Calculated properties

Within OFR2, tetragonal Ru4Pt2CoNiAl8 (I4/mmm) is found to have a total magnetic moment per atom of 0.04 μB per atom.